First-principles data

Ca3SnNb2O9 (P-3m1)
functional: DFT (r2SCAN)
formation energy: -2.72 eV/atom

Ag4AuNi (P4/mmm, No. 123)
functional: DFT-PBEsol
formation energy: 0.38 eV/atom

AuPdSb2Yb2 (P-4m2, No. 115)
functional: DFT-PBEsol
formation energy: -0.90 eV/atom

LaPd5 (F-43m)
functional: vdW-DF-cx
formation energy: -0.49 eV/atom

SSeTe2Zn4 (C2/m, No. 12)
functional: DFT (r2SCAN)
formation energy: -0.37 eV/atom

AlCu2GaSe4 (Aem2, No. 39)
functional: PET-OMat-S (machine-learned potential)
formation energy: -0.52 eV/atom

CuInRhZr (F-43m, No. 216)
functional: hybrid DFT (HSE06)
remark: doubtful: it includes the strain energy of another functional's geometry
formation energy: -0.60 eV/atom

Al6AsN5 (Cm, No. 8)
functional: PET-MAD-S 1.6 (machine-learned potential)
formation energy: -1.22 eV/atom

FeSe5TeV2 (Cm, No. 8)
functional: DFT (LDA)
remark: doubtful: it includes the strain energy of another functional's geometry
formation energy: -0.40 eV/atom

Hg2STe3Zn2 (P3m1, No. 156)
functional: MACE-MPA-0+D3(BJ) (machine-learned potential)
formation energy: -0.27 eV/atom

Tl2AgSb (Amm2)
functional: DFT-PBEsol
formation energy: 0.10 eV/atom

CuNaSe (Cmme, No. 67)
functional: MACE-MPA-0 (machine-learned potential)
remark: doubtful: it relaxed to a cell whose proportions differ from the given one's by over 8%
formation energy: -0.55 eV/atom